Computed values

Crystal & System & Theory & Remark & Substitution energy (H taken from gaseous ½ H2, Si returned to solid Si) [eV] & Segregation energy relative to the equivalent site 6.1 Å below the surface (negative if this site is favored) [eV] \\
\hline
one H atom replacing one Si atom 4.5 Å under the Si-terminated (111) face of CoSi$_{2}$ & H sits at the side of the vacancy, whose formation is included & RPBE on rescaled rev-vdW-DF2 geometries & the same calculation in rev-vdW-DF2 missed its lab check on pure metals; the thin clean slab is slightly more stable with its upper planes slid & 2.06 & -0.04 \\